According to r2SCAN molecular dynamics, one impact of a neutral 25 eV Ar atom on silicon (100)-(2×1) with each dimer atom bonded to one chlorine, after 6.8 per nm² of the chlorine is replaced by fluorine (incident along the normal, on a line that passes 1.31 Å from Si 2.5 Å below the top and 0.63 Å from Si 3.8 Å below the top, slab at 0 K, depths below the host's highest atom, negative above it) (remark: one trajectory, not a mean) has an E_kin of the slab at 37.3 fs of 0.82 eV, an E_kin of the slab at 43.5 fs of 0.84 eV, an E_kin of the slab at 54.5 fs of 2.53 eV, an E_kin of the slab at 72.4 fs of 6.61 eV, an E_kin of the slab at 223.1 fs of 5.70 eV and an E_kin of the slab at 373.1 fs of 6.41 eV.
According to optB88-vdW on rev-vdW-DF2 geometries, an ordered monolayer of the phosphonic acid C6H6F9O3P (R-PO(OH)2 → RPO3H* + ½ H2, R = 1H,1H,2H,2H-perfluorohexyl) on pristine (100) face of TiN (3.74 molecules per nm², 2 per cell) (remark: this kind of calculation missed its lab check; such changes were mostly too negative; noisy by about 0.05 eV) has an overlayer-induced change in work function ΔW of 2.20 eV.
At the HSE06 level, the (Sn_Si–S_O) defect complex in α-quartz silica (net spin 1 μB at charge +1 and 0 μB at charge 0) (remark: such barriers missed their lab check, and real ones can be far lower) shows a classical hole capture barrier at charge 0 from the configuration coordinate diagram of 0.03 eV and a Marcus barrier height for hole trapping at the defect with charge 0 of 0.01 eV.
According to r2SCAN-D4//ωB97X-D3(BJ), the gas-phase ion-pair formation e⁻ + MeSH → SMe⁺ (rearranged) + H⁻ + e⁻ (parent molecule: methanethiol) (remark: not checked against measurements) has a reaction threshold energy from thermochemistry at 0 K of 10.85 eV.
According to RPBE on r2SCAN geometries, Hf on Zr's site in ZrN [Fm-3m] (remark: not checked against measurements) has a defect formation energy of dissolved Hf, chemical potentials fixed by bulk Hf and bulk Zr of 0.12 eV.
According to rev-vdW-DF2, HCl adsorbed on Si-terminated TaSi₂(101̄2) with 5.9 × 10¹⁴ atoms/cm² of predeposited Si (1.53 nm² cell) (remark: this method missed its lab check on clean surfaces; the search may have missed a lower arrangement of the layer) has an energy of adsorption (negative = exothermic) of -0.28 eV and an adsorption energy difference from the bare surface (positive if weaker) of -0.04 eV.
At the r2SCAN level, an O atom (bonded to 2 Ga and 1 Zn; 2.73 Å from the defect) at an O vacancy holding two H (charge 0; as two H on metals; the missing O was bonded to 2 Ga and 2 Zn; nearest metals Zn at 1.7 Å, Ga at 2.0 Å, Ga at 2.2 Å, Zn at 2.4 Å and Zn at 3.5 Å) in Ga-Zn-O in the amorphous phase (Ga:Zn at. ratio 2:1) (remark: such values missed their lab check; a learned potential made the glass) shows a NQCC C_Q for ¹⁷O of 4.84 MHz and an EFG asymmetry parameter η of 0.60.
At the r2SCAN level, heavily Zn-doped GaAlAs₂ (P-4m2) with 6.25% substitution on the Al sublattice (6.8×10²⁰ cm⁻³) (ordered alloy, periodic array of neutral dopants, at the undoped r2SCAN lattice, no spin-orbit coupling) (remark: not checked against measurements) shows a ratio of doped to pristine band group velocity at the Fermi level, with supercell folding corrected for of 0.99, a spectral weight of the unfolded band at the Fermi surface of 92 %, a projection of the band onto Zn atoms at the Fermi surface of 2.8 % and a contribution of the replaced host atom to the band at the Fermi surface before doping of 0.5 %.
According to LDA on r2SCAN+rVV10 geometries, an isolated slab with 6 metal-atom layers built from bulk P42/nmc ZrO₂ in the (101) orientation (indexed on a 3.6 × 3.6 × 5.2 Å cell, bare, doped with 1 Hf for Zr per 45 Å² cell, dopants in the second cation layer) (remark: not checked against measurements) has a solution energy (taking up monoclinic HfO2 and giving off monoclinic ZrO2) of 0.068 eV per Hf and a Δ(E_vac,near − E_vac,far) on doping (faces near to and far from the dopants) of 0.01 eV.
According to TASK on r2SCAN geometries, ZnTe (F-43m) with Al on 3.12% of the Zn sites (5.6×10²⁰ cm⁻³) (periodic array of neutral dopants, at the undoped r2SCAN+rVV10 lattice, no spin-orbit coupling) (remark: not checked against measurements) has a dopant-induced VB edge shift (host-core reference) of -0.069 eV, a spectral weight PKm(k) of the valence band edge state of 98 %, an Al contribution to the valence band maximum of 0.1 %, an EC(doped) − EC(undoped) with the host cores aligned of -0.094 eV, a CBM spectral weight of 95 % and a percentage contribution of aluminum to the conduction band minimum (CBM) of 3.9 %.
At the harmonic transition-state theory on r2SCAN+rVV10//rev-vdW-DF2 level, the reaction OH* → H* + O* on Al/Rh-terminated RhAl(110) precovered with 5.9 Al(CH3) per nm² (1.01 nm² cell) (remark: the same calculation in rev-vdW-DF2 missed its lab check on clean surfaces' barriers; the surface itself rearranges; the layer rearranges into a higher form than its reference, and a lower one may exist; only an estimate, as no saddle converged) shows a log10 kf(200 °C) in s⁻¹ of -2.8, a log10 kf(300 °C) in s⁻¹ of -0.1 and a log10 kf(400 °C) in s⁻¹ of 1.8.
According to r2SCAN-D4/SMD//B3LYP-D4, Si–Si bond scission by OH⁻ in water for the silicon model cluster Si(SiH₃)₂(OH)–SiH₃ (4 further explicit waters, etchant at 1 mol/L, associative path) (remark: this method missed its lab check) has a G_rel of the product complex (25 °C, reference: infinitely separated reactants) of -97.1 kJ mol⁻¹.